Relaxed structures from a DFT study of the Cd vacancy at the Te core of the 30° Shockley partial in CdTe (F-43m)

They can include metastable forms and reference structures, such as a clean host or a free molecule. Learned potentials proposed many of the starting structures, and made any amorphous part.

The defect in the dipole's cell (Cd287Te288, charge +3, net moment 1 μB), relaxed in r2SCAN:
575
Lattice="24.8616 -22.7179 1.0841 23.4425 22.7179 -1.3517 0 0 18.5481" pbc="T T T"
Cd 33.182 11.868 -0.669
Te 30.524 10.887 -0.553
Cd 17.097 11.785 -0.55
Te 19.825 7.067 -0.487
Te 27.891 7.087 -0.456
Cd 30.547 8.056 -0.531
Te 22.484 10.854 -0.488
Cd 25.16 11.805 -0.49
Te 17.125 14.641 -0.548
Te 25.181 14.648 -0.465
Cd 19.818 15.57 -0.468
Cd 27.853 15.609 -0.512
Cd 27.965 4.255 -0.36
Cd 22.503 8.011 -0.448
Te 19.886 18.419 -0.383
Te 27.926 18.451 -0.428
Cd 22.578 19.379 -0.357
Cd 25.522 0.47 -0.156
Te 30.853 -0.511 -0.145
Cd 33.468 0.511 -0.145
Te 20.361 -4.253 0.116
Cd 31.092 -3.35 0.1
Te 36.621 -4.198 0.199
Cd 36.599 -7.079 0.32
Cd 15.013 -3.18 0.326
Te 17.77 -8.038 0.356
Cd 12.369 -6.975 0.568
Te 12.32 -4.139 0.601
Cd 39.333 -3.374 0.608
Te 9.734 -8.021 0.727
Cd 7.151 -3.279 0.836
Te 39.602 -0.498 0.92
Te 47.608 -0.496 0.893
Te 7.453 -0.445 0.872
Cd 44.955 0.478 0.935
Cd 4.763 0.488 1.031
Te 4.933 3.319 1.309
Cd 7.64 4.24 1.285
Cd 39.961 4.372 1.329
Te 7.682 7.087 1.427
Te 39.937 7.177 1.411
Cd 37.23 0.754 1.564
Te 37.258 3.51 1.639
Cd 10.38 7.999 1.556
Cd 34.537 8.128 1.627
Te 34.529 10.947 1.642
Cd 13.072 11.816 1.641
Te 13.153 3.211 1.656
Te 15.779 7.072 1.732
Cd 15.809 4.222 1.764
Te 31.899 7.116 1.787
Cd 18.464 8.009 1.815
Te 18.455 10.858 1.773
Te 26.506 10.866 1.827
Cd 21.14 11.796 1.827
Cd 29.174 11.824 1.768
Te 21.169 14.643 1.847
Te 29.178 14.662 1.803
Te 21.27 3.305 1.933
Cd 31.932 4.292 1.869
Te 23.864 7.081 1.876
Cd 26.534 8.029 1.859
Cd 23.851 15.594 1.857
Te 23.932 18.438 1.945
Cd 26.614 19.41 1.902
Te 29.304 3.29 1.968
Cd 23.943 4.244 1.966
Te 18.814 -0.478 2.091
Cd 13.633 0.373 2.065
Cd 21.473 0.475 2.115
Te 26.852 -0.493 2.182
Te 34.858 -0.501 2.185
Cd 29.508 0.463 2.166
Te 24.368 -4.255 2.38
Te 32.489 -4.267 2.434
Cd 18.992 -3.294 2.415
Cd 27.045 -3.326 2.367
Te 21.735 -19.411 2.521
Cd 24.419 -18.442 2.453
Te 24.482 -15.607 2.537
Cd 27.166 -14.657 2.513
Te 27.183 -11.817 2.528
Cd 29.869 -10.885 2.543
Te 21.778 -8.024 2.546
Te 29.851 -8.038 2.492
Cd 24.456 -7.092 2.485
Cd 35.18 -3.368 2.48
Cd 19.179 -14.61 2.633
Te 35.254 -11.861 2.622
Cd 21.827 -10.857 2.575
Cd 32.539 -7.127 2.551
Te 16.346 -4.276 2.582
Te 19.145 -11.787 2.683
Te 37.947 -8.036 2.654
Cd 16.41 -7.101 2.664
Cd 13.757 -10.829 2.823
Te 13.726 -8.001 2.847
Cd 40.646 -7.139 2.852
Te 40.703 -4.275 2.926
Cd 43.418 -3.357 3.021
Cd 11.087 -3.264 3.029
Cd 8.398 -7.089 3.053
Te 8.431 -4.253 3.153
Te 43.61 -0.509 3.24
Cd 40.993 0.515 3.247
Cd 8.626 0.596 3.249
Te 3.4 -0.466 3.364
Te 11.219 -0.456 3.4
Cd 0.717 0.476 3.447
Te 41.201 3.32 3.629
Te 8.968 3.379 3.66
Cd 38.587 8.126 3.73
Cd 11.714 4.244 3.859
Te 11.718 7.083 3.905
Te 35.905 7.212 3.931
Cd 35.859 4.413 3.968
Cd 14.415 8.004 4.036
Te 14.416 10.862 3.973
Cd 33.169 11.857 3.971
Te 17.239 3.329 4.124
Cd 30.537 8.051 4.107
Te 22.487 10.865 4.15
Te 30.513 10.883 4.084
Cd 17.104 11.791 4.086
Cd 25.164 11.808 4.148
Te 17.133 14.646 4.088
Cd 27.853 15.606 4.131
Te 33.286 3.318 4.191
Cd 19.922 4.265 4.237
Te 19.829 7.097 4.151
Te 27.88 7.081 4.181
Cd 22.513 8.026 4.189
Te 25.181 14.65 4.175
Cd 19.826 15.574 4.165
Te 19.9 18.424 4.249
Te 27.916 18.45 4.226
Te 25.286 3.291 4.303
Cd 27.946 4.248 4.278
Cd 22.593 19.386 4.264
Cd 17.609 0.541 4.423
Te 15.013 -0.52 4.47
Te 22.808 -0.48 4.467
Te 30.859 -0.512 4.5
Cd 25.479 0.461 4.479
Cd 33.473 0.512 4.494
Cd 28.454 -18.456 4.723
Te 28.415 -4.268 4.695
Te 20.324 -4.248 4.75
Cd 31.097 -3.35 4.738
Cd 23 -3.309 4.684
Te 25.761 -19.407 4.754
Cd 20.443 -18.429 4.849
Te 28.516 -15.617 4.818
Cd 31.208 -14.681 4.835
Cd 25.84 -10.877 4.847
Te 25.806 -8.037 4.805
Cd 28.488 -7.111 4.805
Te 36.618 -4.205 4.835
Te 20.477 -15.599 4.942
Cd 23.159 -14.65 4.86
Te 23.158 -11.814 4.889
Te 31.226 -11.833 4.859
Cd 33.922 -10.921 4.948
Te 33.918 -8.055 4.876
Cd 20.419 -7.084 4.856
Cd 15.048 -3.312 4.909
Cd 17.794 -10.839 5.003
Te 17.74 -8.008 5.002
Cd 36.596 -7.087 4.958
Te 15.114 -11.772 5.127
Cd 12.415 -7.142 5.214
Cd 39.328 -3.378 5.244
Te 12.424 -4.313 5.288
Te 9.731 -8.032 5.364
Cd 7.144 -3.327 5.503
Te 47.652 -0.489 5.487
Te 7.382 -0.463 5.626
Te 39.596 -0.501 5.554
Cd 44.99 0.474 5.553
Cd 12.676 0.424 5.731
Cd 4.682 0.478 5.723
Te 4.919 3.312 5.972
Cd 7.602 4.291 5.973
Cd 39.959 4.375 5.958
Te 39.932 7.18 6.03
Te 7.676 7.117 6.098
Cd 37.228 0.757 6.2
Te 13.038 3.229 6.194
Te 37.257 3.512 6.273
Cd 10.396 7.968 6.258
Cd 34.534 8.108 6.26
Te 34.53 10.925 6.271
Cd 13.07 11.809 6.283
Cd 15.749 4.155 6.369
Te 15.742 7.017 6.371
Te 31.894 7.102 6.418
Te 18.437 10.832 6.412
Cd 29.175 11.835 6.407
Te 29.199 14.677 6.441
Cd 31.927 4.279 6.502
Te 23.855 7.074 6.514
Cd 18.427 7.98 6.456
Cd 26.527 8.027 6.497
Te 26.507 10.866 6.465
Cd 21.121 11.776 6.466
Te 21.153 14.625 6.485
Cd 23.833 15.579 6.495
Cd 26.577 19.396 6.548
Te 21.244 3.293 6.587
Te 29.297 3.28 6.6
Cd 23.924 4.238 6.611
Te 23.903 18.425 6.582
Te 18.824 -0.517 6.784
Te 26.83 -0.499 6.812
Te 34.86 -0.503 6.824
Cd 21.496 0.468 6.792
Cd 29.49 0.454 6.8
Te 24.364 -4.26 7.002
Cd 27.043 -3.331 7
Cd 24.432 -18.449 7.078
Cd 27.173 -14.668 7.137
Te 29.853 -8.046 7.126
Cd 24.452 -7.097 7.118
Te 32.491 -4.271 7.07
Cd 18.983 -3.358 7.083
Cd 35.181 -3.37 7.118
Te 21.746 -19.414 7.153
Te 24.488 -15.613 7.167
Te 27.186 -11.827 7.161
Cd 21.823 -10.859 7.207
Cd 29.871 -10.894 7.173
Te 21.771 -8.024 7.173
Cd 32.54 -7.131 7.181
Cd 19.174 -14.608 7.265
Te 35.258 -11.885 7.282
Te 19.139 -11.782 7.31
Te 37.947 -8.043 7.292
Cd 16.403 -7.065 7.329
Te 16.299 -4.228 7.303
Cd 13.771 -10.883 7.47
Te 13.748 -8.058 7.528
Cd 40.645 -7.143 7.487
Te 40.703 -4.279 7.56
Cd 43.417 -3.356 7.648
Cd 8.426 -7.063 7.693
Cd 11.263 -3.36 7.682
Te 8.533 -4.212 7.789
Te 43.614 -0.507 7.852
Cd 40.996 0.52 7.872
Te 3.344 -0.48 8.04
Cd 8.224 0.688 8.026
Cd 0.672 0.48 8.091
Te 11.857 -0.573 8.246
Te 8.986 3.34 8.32
Te 41.198 3.325 8.261
Cd 38.593 8.085 8.367
Cd 11.791 4.045 8.602
Cd 35.853 4.403 8.605
Te 11.724 6.931 8.579
Te 35.901 7.201 8.569
Te 14.401 10.822 8.61
Cd 33.156 11.797 8.6
Cd 14.389 7.961 8.687
Cd 30.528 8.023 8.74
Te 30.495 10.852 8.718
Cd 17.087 11.769 8.724
Te 17.118 14.627 8.724
Te 17.105 3.313 8.792
Te 33.28 3.311 8.827
Te 19.792 7.055 8.787
Te 27.87 7.065 8.815
Cd 22.481 7.993 8.825
Te 22.467 10.836 8.785
Cd 25.144 11.787 8.782
Te 25.163 14.631 8.809
Cd 19.809 15.561 8.801
Cd 27.836 15.586 8.762
Te 25.284 3.28 8.933
Cd 19.839 4.219 8.876
Cd 27.945 4.234 8.911
Te 19.875 18.412 8.884
Te 27.894 18.431 8.854
Cd 22.564 19.376 8.901
Cd 17.594 0.585 9.031
Te 22.81 -0.492 9.13
Te 30.853 -0.519 9.131
Cd 25.483 0.454 9.125
Cd 33.467 0.505 9.13
Te 28.412 -4.274 9.327
Cd 23.029 -3.321 9.32
Te 25.744 -19.406 9.398
Cd 28.433 -18.452 9.378
Te 25.805 -8.041 9.436
Cd 28.489 -7.119 9.438
Te 20.356 -4.269 9.39
Cd 31.094 -3.357 9.373
Cd 20.443 -18.43 9.476
Te 28.502 -15.614 9.46
Cd 23.16 -14.652 9.488
Cd 31.183 -14.66 9.497
Te 23.155 -11.815 9.52
Te 31.219 -11.818 9.503
Cd 25.839 -10.881 9.477
Te 33.917 -8.042 9.512
Cd 20.432 -7.108 9.502
Te 36.622 -4.203 9.472
Te 14.387 -0.626 9.465
Te 20.476 -15.599 9.571
Cd 33.915 -10.903 9.582
Cd 17.796 -10.848 9.638
Te 17.748 -8.014 9.639
Cd 36.599 -7.084 9.594
Cd 14.923 -3.447 9.677
Te 15.13 -11.815 9.768
Cd 12.377 -7.258 9.879
Cd 39.333 -3.375 9.879
Te 9.689 -8.096 10.003
Te 12.315 -4.436 10.054
Cd 7.134 -3.385 10.108
Te 47.601 -0.497 10.115
Te 39.604 -0.498 10.186
Cd 44.948 0.477 10.185
Te 7.336 -0.523 10.363
Cd 4.649 0.479 10.388
Te 4.915 3.308 10.611
Cd 39.958 4.37 10.598
Cd 7.607 4.27 10.665
Te 7.668 7.104 10.73
Te 39.931 7.176 10.683
Cd 37.232 0.751 10.832
Te 37.256 3.508 10.91
Cd 10.383 7.975 10.863
Cd 34.53 8.093 10.9
Te 34.525 10.909 10.913
Cd 13.068 11.806 10.915
Te 13.079 3.137 11.031
Te 15.746 7.019 11.021
Te 18.434 10.829 11.048
Cd 29.147 11.777 11.045
Cd 31.926 4.272 11.14
Te 23.838 7.053 11.147
Te 31.889 7.094 11.056
Cd 18.43 7.977 11.105
Cd 26.511 7.997 11.133
Te 26.478 10.833 11.101
Cd 21.118 11.773 11.101
Te 21.144 14.621 11.118
Te 29.135 14.611 11.08
Cd 23.824 15.574 11.129
Te 21.228 3.282 11.202
Te 29.296 3.277 11.236
Cd 15.749 4.164 11.168
Cd 23.913 4.216 11.237
Te 23.882 18.419 11.212
Cd 26.556 19.391 11.18
Te 18.691 -0.509 11.4
Te 26.839 -0.504 11.449
Cd 21.398 0.455 11.405
Cd 29.497 0.451 11.436
Te 34.861 -0.504 11.458
Te 24.37 -4.264 11.647
Cd 27.048 -3.336 11.637
Cd 24.413 -18.442 11.718
Te 32.491 -4.271 11.707
Cd 19.001 -3.349 11.693
Te 21.73 -19.413 11.789
Te 24.479 -15.607 11.804
Cd 27.163 -14.658 11.777
Te 27.181 -11.819 11.798
Cd 21.825 -10.865 11.846
Cd 29.868 -10.891 11.821
Te 21.779 -8.032 11.82
Te 29.852 -8.043 11.766
Cd 24.458 -7.101 11.754
Cd 32.539 -7.13 11.822
Cd 35.181 -3.37 11.754
Cd 19.174 -14.616 11.899
Te 35.253 -11.882 11.905
Te 19.141 -11.79 11.946
Te 37.944 -8.045 11.927
Cd 16.414 -7.11 11.984
Te 16.344 -4.267 11.956
Cd 13.446 0.442 11.986
Cd 13.782 -10.954 12.112
Cd 40.642 -7.145 12.124
Te 13.777 -8.134 12.158
Te 40.699 -4.28 12.198
Cd 8.364 -7.191 12.344
Cd 43.412 -3.358 12.29
Cd 11.039 -3.549 12.439
Te 8.351 -4.357 12.451
Te 43.61 -0.509 12.5
Cd 40.992 0.514 12.515
Te 3.263 -0.483 12.663
Cd 0.606 0.488 12.712
Cd 8.405 0.613 12.752
Te 41.194 3.319 12.902
Te 9.003 3.351 12.971
Cd 38.592 8.095 13.021
Te 10.942 -0.703 13.121
Cd 35.858 4.403 13.244
Te 11.714 7.045 13.21
Te 35.903 7.202 13.211
Te 14.408 10.853 13.247
Cd 33.164 11.807 13.245
Cd 14.404 7.995 13.331
Cd 11.803 4.201 13.354
Te 19.822 7.083 13.427
Cd 30.531 8.025 13.379
Te 22.47 10.848 13.423
Te 30.503 10.854 13.358
Cd 17.097 11.782 13.363
Cd 25.147 11.786 13.423
Te 17.124 14.638 13.361
Te 25.146 14.625 13.448
Cd 19.816 15.567 13.44
Cd 27.816 15.569 13.407
Te 17.237 3.308 13.454
Te 33.283 3.314 13.466
Cd 27.942 4.234 13.547
Cd 19.91 4.251 13.527
Te 27.872 7.065 13.452
Cd 22.504 8.01 13.465
Te 19.881 18.418 13.523
Te 27.836 18.407 13.493
Cd 22.572 19.382 13.544
Te 25.281 3.284 13.566
Te 22.783 -0.482 13.729
Cd 25.458 0.454 13.739
Te 30.86 -0.515 13.767
Cd 17.505 0.495 13.79
Cd 33.474 0.508 13.766
Te 25.732 -19.403 14.032
Cd 28.421 -18.439 14.01
Te 28.415 -4.268 13.967
Te 20.342 -4.249 14.026
Cd 31.097 -3.352 14.009
Cd 23.012 -3.309 13.953
Cd 20.436 -18.432 14.117
Te 28.501 -15.602 14.093
Cd 23.155 -14.651 14.129
Cd 31.198 -14.681 14.148
Te 31.22 -11.832 14.142
Cd 25.838 -10.878 14.117
Te 33.916 -8.051 14.149
Te 25.807 -8.039 14.076
Cd 20.432 -7.085 14.137
Cd 28.488 -7.111 14.076
Te 36.619 -4.205 14.109
Te 20.474 -15.601 14.209
Te 23.156 -11.816 14.16
Cd 33.916 -10.916 14.219
Cd 36.596 -7.087 14.23
Te 14.898 -0.414 14.203
Cd 17.8 -10.867 14.278
Te 17.764 -8.036 14.286
Cd 15.052 -3.233 14.289
Te 15.124 -11.805 14.444
Cd 12.431 -7.297 14.499
Cd 39.33 -3.377 14.518
Te 9.722 -8.086 14.647
Te 12.513 -4.479 14.597
Cd 7.048 -3.347 14.767
Te 39.602 -0.501 14.83
Te 47.61 -0.491 14.778
Cd 44.955 0.473 14.833
Te 7.064 -0.508 14.938
Cd 4.457 0.552 15.03
Te 4.899 3.347 15.247
Cd 39.959 4.367 15.24
Cd 7.638 4.23 15.309
Te 39.936 7.172 15.326
Te 7.676 7.079 15.383
Cd 37.233 0.754 15.476
Te 13.158 3.04 15.527
Cd 10.382 7.983 15.535
Cd 34.536 8.108 15.54
Te 37.256 3.51 15.552
Te 15.767 7.041 15.648
Te 34.532 10.925 15.558
Cd 13.066 11.814 15.555
Cd 15.722 4.177 15.721
Te 31.896 7.104 15.696
Cd 18.447 7.99 15.741
Te 18.442 10.842 15.687
Te 26.502 10.859 15.738
Cd 21.126 11.781 15.743
Cd 29.17 11.811 15.682
Te 29.172 14.647 15.71
Cd 31.93 4.281 15.778
Te 23.864 7.08 15.787
Cd 26.535 8.023 15.772
Te 21.148 14.628 15.76
Cd 23.827 15.578 15.775
Cd 26.558 19.388 15.831
Te 11.342 -0.546 15.903
Te 21.277 3.306 15.855
Te 29.3 3.284 15.872
Cd 23.947 4.245 15.885
Te 23.884 18.422 15.86
Te 18.85 -0.472 16.112
Te 26.836 -0.494 16.067
Te 34.861 -0.501 16.098
Cd 21.501 0.48 16.079
Cd 29.494 0.457 16.066
Te 24.368 -4.256 16.276
Te 32.49 -4.265 16.344
Cd 27.044 -3.325 16.273
Te 21.726 -19.414 16.428
Cd 24.408 -18.44 16.355
Te 24.477 -15.605 16.443
Cd 27.161 -14.659 16.416
Te 27.18 -11.818 16.437
Te 29.85 -8.038 16.402
Cd 24.458 -7.093 16.39
Cd 35.181 -3.368 16.391
Cd 19.004 -3.294 16.35
Cd 19.18 -14.621 16.541
Cd 21.828 -10.858 16.483
Cd 29.865 -10.884 16.45
Te 21.781 -8.025 16.452
Cd 32.538 -7.124 16.453
Te 35.251 -11.873 16.552
Te 19.15 -11.798 16.586
Te 37.945 -8.038 16.565
Cd 16.41 -7.089 16.602
Te 16.365 -4.267 16.575
Cd 11.072 -3.291 16.735
Cd 13.773 -10.882 16.78
Cd 40.644 -7.141 16.762
Te 40.703 -4.277 16.837
Te 13.756 -8.059 16.857
Cd 43.418 -3.356 16.931
Cd 8.393 -7.106 16.967
Te 8.425 -4.273 17.037
Cd 8.794 0.419 16.989
Te 43.614 -0.508 17.148
Cd 40.996 0.515 17.156
Te 3.26 -0.488 17.359
Cd 0.608 0.49 17.394
Te 41.199 3.319 17.543
Te 9.059 3.223 17.572
Cd 38.591 8.1 17.656
Cd 11.83 4.079 17.769
Te 11.741 6.966 17.832
Cd 35.856 4.409 17.884
Te 35.903 7.208 17.851
Cd 14.402 7.99 17.946
Te 14.409 10.85 17.882
Te 17.201 3.274 18.042
Te 33.281 3.318 18.105
Te 14.654 -0.502 18.191
Te 25.308 3.298 18.21
Cd 19.87 4.22 18.151
Cd 17.294 0.424 18.347
Te 22.864 -0.483 18.389
Te 28.409 -4.264 18.604
Cd 23.026 -3.313 18.596
Te 25.727 -19.398 18.67
Cd 28.415 -18.435 18.652
Te 28.495 -15.598 18.736
Te 25.804 -8.034 18.715
Cd 28.486 -7.108 18.715
Cd 20.441 -18.43 18.759
Cd 31.184 -14.659 18.762
Cd 23.16 -14.648 18.772
Te 23.157 -11.812 18.8
Te 31.217 -11.815 18.773
Cd 25.839 -10.874 18.757
Te 33.915 -8.031 18.785
Cd 20.437 -7.083 18.774
Te 20.478 -15.6 18.854
Cd 17.808 -10.863 18.912
Cd 33.909 -10.889 18.851
Te 15.132 -11.8 19.075
